First-principles data

SevenNet-0+D3(BJ) (machine-learned potential) predicts that ordered Al0.5Ga0.5Sb0.25As0.75 (R3m) has an elastic stiffness constant C44 of 18.54 GPa, a highest Gamma-point phonon wavenumber of the calculated cell of 347.5 cm-1, a Voigt-Reuss-Hill Poisson ratio ν_VRH of 0.333, a hardness (Vickers, empirical estimate) of 3.418 GPa, a longitudinal sound velocity vl (polycrystalline) of 4.422 km/s and a speed of sound (shear waves, polycrystal) of 2.214 km/s. GFN1-xTB (tight binding) gives TiMoS4 (P-6m2) (remark: doubtful: it relaxed to a cell whose proportions differ from the given one's by over 8%) an elastic stiffness constant C44 of 3.42 GPa. MACE-MPA-0+D3(BJ) (machine-learned potential) gives Hf2SO (P-6m2) an elastic stiffness constant C44 of 6.85 GPa, a highest Gamma-point phonon wavenumber of the calculated cell of 315.9 cm-1 and a Voigt-Reuss-Hill Poisson ratio ν_VRH of 0.382. PBEsol predicts that In2Ga2P2SbAs (P3m1) (1 + 1 superlattice) (remark: doubtful) has an elastic stiffness constant C44 of 23.36 GPa, a Voigt-Reuss-Hill Poisson ratio ν_VRH of 0.283, a hardness (Vickers, empirical estimate) of 4.591 GPa, a longitudinal sound velocity vl (polycrystalline) of 4.430 km/s, a speed of sound (shear waves, polycrystal) of 2.436 km/s and a θD^el of 274.9 K. MEAM (force field) predicts that FeCo2Ni (P4/mmm) has an elastic stiffness constant C44 of 122.3 GPa, a Voigt-Reuss-Hill Poisson ratio ν_VRH of 0.316, a longitudinal sound velocity vl (polycrystalline) of 6.229 km/s, a speed of sound (shear waves, polycrystal) of 3.228 km/s and a θD^el of 480.5 K. PET-OMat-S (machine-learned potential) predicts that Co2AgPd (P-6m2) (m/n superlattice, m = 1, n = 1) has an elastic stiffness constant C44 of 44.07 GPa, a Voigt-Reuss-Hill Poisson ratio ν_VRH of 0.328, a longitudinal sound velocity vl (polycrystalline) of 4.686 km/s, a speed of sound (shear waves, polycrystal) of 2.373 km/s and a θD^el of 328.9 K.